monoclinic MoInO4F (#12), at 6 gigapascals by r2SCAN meta-GGA -> static permittivity 7.3
tetragonal cadmium zinc selenide (CdZn3Se4) (#115), (110) in-plane biaxial strain of +0.75% by CHGNet 0.3.0 (machine-learned potential) -> energy relative to the unstrained cell 0.386 meV/atom, mean in-plane stress, positive in tension 0.307 GPa
tetragonal strontium ruthenium germanide (SrRu2Ge2) (#139) by r2SCAN+D3(BJ) -> volume 18.9 Å³/atom
monoclinic ZnMg3CdSTe4 (#8) by r2SCAN meta-GGA -> mean electron mass 0.20 m_e